| formula | symmetry | system | theory | remark | result |
|---|---|---|---|---|---|
| Ca3HfZr2N6 | C2/m | - | PET-MAD-S 1.6 (machine-learned potential) | - | bulk modulus 169 GPa |
| WMoSi2 | Imm2 | lattice fixed to that of WTiSi2 | r2SCAN+D3(BJ)-ATM+SOC | - | density of states within about 0.2 eV of the Fermi level 0.735 states/eV per atom; mean Fermi velocity 4.937 10⁵ m/s |
| Pd2PtAl | P4/mmm | - | SG4 | - | lowest optical phonon at the zone centre (negative if imaginary) 107.5 cm⁻¹ |
| AgIn2AsS2 | I-4m2 | P = 4 GPa | DFT (PBEsol) | without LO-TO splitting | highest zone-center phonon frequency 312 cm⁻¹ |
| CoMn3B2 | Fmm2 | - | r2SCAN meta-GGA | - | density of states within about 0.2 eV of the Fermi level 0.520 states/eV per atom; spin polarisation near the Fermi level -2.06 %; largest spin moment on one atom 2.691 μB |
| InAlN2 | P3m1 | -0.5% biaxial strain in the (11-20) plane | r2SCAN meta-GGA | - | lattice constant a 3.300 Å; lattice constant c 5.429 Å; density 5.484 g/cm³; mean distance to the nearest neighbour 1.945 Å; shortest distance from In to its first shell of neighbours 2.093 Å; longest distance from In to its first shell of neighbours 2.177 Å |
| AgIr7 | P4/mmm | -1.5% biaxial strain in the (110) plane | DFT (PBEsol) | - | lowest optical phonon at the zone centre (negative if imaginary) 53.45 cm⁻¹ |
| BaSr2Ga | P4mm | - | PET-OMAD-S (machine-learned potential) | - | elastic constant C44 11.94 GPa; Poisson's ratio (Hill average) 0.214; longitudinal speed of sound in a polycrystal 2.810 km/s; transverse speed of sound in a polycrystal 1.696 km/s; elastic Debye temperature 161.6 K |
| Y2SiSe | P4/mmm | - | PET-OMat-S (machine-learned potential) | - | formation energy -1.34 eV per atom |
| Hg2SSe | I41/amd | P = 2 GPa | DFT (PBEsol) | - | volume 21.0 Å³ per atom |
| TiVW2 | F-43m | - | DFT (PBEsol) | - | volume 15.0 Å³ per atom |
| NiB4 | R-3m | +1% biaxial strain parallel to (0001) | HSE06 hybrid DFT | - | lowest optical phonon at the zone centre (negative if imaginary) 280.9 cm⁻¹ |